{"compound": "SrBaF4", "space_group": "Imma", "method": "SevenNet-0+D3(BJ) (machine-learned potential)", "polycrystalline shear modulus in the Voigt-Reuss-Hill approximation [GPa]": 24.82, "Young's modulus (Voigt–Reuss–Hill average) [GPa]": 65.41, "highest phonon frequency at q = 0 for the cell used in the calculation [cm⁻¹]": 331.2, "ΔE relative to the R-3m configuration [meV per atom]": -0.330, "Poisson's ratio from the Hill-averaged bulk and shear moduli": 0.318, "isotropic aggregate VP [km s⁻¹]": 4.544}
{"compound": "HgAg3", "space_group": "Pm-3m", "system": "at the lattice parameters of Ti3Hg", "method": "GGA-PBE", "C44 [GPa]": 47.04, "Poisson's ratio from the Hill-averaged bulk and shear moduli": 0.382, "isotropic aggregate VP [km s⁻¹]": 3.597, "transverse wave speed cT in a polycrystalline solid [km s⁻¹]": 1.574, "ΘD (elastic) [K]": 202.8}